Computed values

* La₂Zn₄SnGe₃ (P4̄m2), neutral point defect V_Ge (5-fold site), 30-atom supercell: GGA-PBEsol electronic density of states near the Fermi level (within about 0.4 eV) 0.320 states/eV per atom
* TaW₂S₃Se₃ (Cm), 2D slab, layer count 3: r2SCAN+D3(BJ) (remark: doubtful) WF 5.34 eV
* SnCd₂HgS₄ (I4̄): optB86b-vdW (remark: doubtful: it includes the strain energy of another functional's geometry) alloy formation enthalpy from the I4̄2m parent compounds SnHg₃S₄ and SnCd₃S₄ 1.785 meV/atom
* Nb₈Fe (Fmmm), (010) slab, 14.5-Å-thick slab: HSE WF 3.88 eV
* Ti₅Mo₅Ge₃Si₃ (Cm), point defect Zr_Ti (next to 2 Ge, 2 Mo, 3 Si and 4 Ti), on 1 of 10 sublattice sites: GGA-PBEsol substitutional energy 0.10 eV
* Ca₄AlSn₃ (I4/mcm), (101) slab, 5.3-Å-thick slab: r²SCAN ⟨dNN⟩ 2.997 Å, slab thickness between the outermost nuclei 4.403 Å, minimum distance between any two atoms 2.731 Å
* TiW₃ (Fm3̄m): r2SCAN+SOC electronic density of states near the Fermi level (within about 0.2 eV) 0.793 states/eV per atom, avg. Fermi velocity vF 5.567 10⁵ m/s
* TaNb₂Mo₅ (I4/mmm), (100) slab, 11.2-Å-thick slab: HSE electronic density of states near the Fermi level (within about 0.2 eV) 0.602 states/eV per atom
* Cd₂HgSSe₂ (P3m1), (112̄0) slab, 8.5-Å-thick slab: HISS calculated Eg^dir 2.272 eV
* Ag₃Cu₂ (P4/mmm), point defect Zn_Ag (next to 12 Ag), on 1 of 24 sublattice sites: r²SCAN cell parameter a 2.835 Å, c-axis lattice parameter 18.50 Å, avg. dopant–NN distance (12 neighbors) 2.866 Å, per-atom volume change ΔV/V0 -0.533 %
* Zr4SnS8 (R-3m): GGA-PBEsol electronic density of states near the Fermi level (within about 0.4 eV) 0.364 states/eV per atom
* WZrSe₃Te (P3̄m1), point defect In_Zr, dopant: In, 25%: r2SCAN+rVV10 electronic density of states near the Fermi level (within about 0.4 eV) 0.265 states/eV per atom
* SiO2 (C2/m): HSE (remark: doubtful: it includes the strain energy of another functional's geometry) formation energy from the elements -2.92 eV atom⁻¹ [experimental value: SiO2 (alpha quartz, P3121): formation enthalpy -910.94 kJ/mol, or -3.1471 eV/atom]
* Rb2K2BeAs2 (R-3m), (11-20) surface, 11.4 Å film: r²SCAN EA 1.80 eV
* FrScSe₂ (P6₃/mmc), point defect Bi_Se, on 1 of 16 sublattice sites: r²SCAN (remark: doubtful: the moment doesn't fit the electron count, so bands are partly filled on this k-mesh) total spin magnetic moment of the cell 0.778 Bohr magnetons, maximum local spin moment 0.292 Bohr magnetons
* La₂Pd₄AgSi₃ (P4̄m2), point defect Au_Pd (site 2 of 3), on 1 of 16 sublattice sites: HSE electronic density of states near the Fermi level (within about 0.4 eV) 0.424 states/eV per atom
* Zn₅In₂S₈ (I4̄m2), point defect Cd_Zn (site 2 of 2), on 1 of 10 sublattice sites: r²SCAN calculated largest gap near EF 1.935 eV, calculated HOMO-LUMO gap 1.935 eV [experimental value: undoped Zn5In2S8 (hexagonal): band gap 2.84 eV]
* SrHSBr (P63mc), (11-20) surface, 11.7 Å film: HSE calculated Eg^dir 4.767 eV
* tetradymite-type Bi2Te2Se (R-3m), Zr substituting for Bi, 1 in 14: PET-OMat-S+D3(BJ) (machine-learned potential) substitutional energy -1.52 eV
* La₂RhCo₃As₄ (P4̄m2), point defect Sc_La, dopant: Sc, 12.5%: GGA-PBEsol electronic density of states near the Fermi level (within about 0.4 eV) 0.612 states/eV per atom, spin polarisation of the electronic states near the Fermi level 5.03 %
* K₂HOCl (P2₁/m), (100) slab, 12.1-Å-thick slab: r2SCAN+D3(BJ) γ_surf 0.31 J m⁻²
* AlB2-type CrB2 (P6/mmm), (10-11) surface, 3.9 Å film: r²SCAN electronic density of states near the Fermi level (within about 0.2 eV) 0.341 states/eV per atom, spin polarisation of the electronic states near the Fermi level 19.35 %, maximum local spin moment 1.161 Bohr magnetons
* NiAs-type NbS (P63/mmc), (11-20) surface, 9.8 Å film: SG4 electronic density of states near the Fermi level (within about 0.2 eV) 0.771 states/eV per atom
* HPN₂ (P2₁2₁2₁), neutral point defect V_N (3-fold site), 32-atom supercell: mBEEF total spin magnetic moment of the cell 1 Bohr magnetons, maximum local spin moment 0.263 Bohr magnetons